Simulation summary

At the HISS level, tin replacing hafnium neighboring hydrogen at an interstitial site (Sn(Hf)–H(i)) in monoclinic HfO2 (spin state with total moment 0 μB for defect charge -1 and 1 μB for defect charge -2, metastable form of the defect at charge -1) (remark: one charge is never the lowest (negative U); the pair isn't bound at some charges; the host also self-traps holes; such values missed their lab check) shows a vertical emission energy for radiative capture of a hole by the defect in charge state -2 of 4.07 eV.

At the DFT (r2SCAN) level, lithium replacing gallium neighboring zinc replacing gallium (Li(Ga)–Zn(Ga)) in hexagonal GaN (M_tot = 2 μ_B at q = +1, M_tot = 1 μ_B at q = 0) (remark: the spin is unsure; such energies were too low in their lab check) shows an Eem for electron capture at q = +1 (vertical, if radiative) of 1.43 eV and an optical ionization energy (vertical) for hole detrapping from charge +1 of 0.94 eV.

According to DFT (r2SCAN), gold replacing hafnium (Au(Hf)) in HfZrO4 (space group Pc, #7) (M_tot = 0 μ_B at q = -1, M_tot = 1 μ_B at q = -2) (remark: the host also self-traps holes; such energies were too low in their lab check) has a vertical emission energy for radiative capture of a hole by the defect in charge state -2 of 1.23 eV and an optical ionization energy (vertical) for hole detrapping from charge -1 of 3.47 eV.

At the hybrid DFT (HSE06) level, substitutional beryllium neighboring substitutional oxygen (Be(C)–O(C)) in cubic diamond (C) (M_tot = 1 μ_B at q = -1, M_tot = 0 μ_B at q = -2) (remark: such energies were too low in their lab check) shows an Eem for electron capture at q = -1 (vertical, if radiative) of 0.52 eV, a vertical photoionization energy for electron emission from charge state -2 of 0.99 eV, a vertical emission energy for radiative capture of a hole by the defect in charge state -2 of 4.30 eV and an optical ionization energy (vertical) for hole detrapping from charge -1 of 4.78 eV.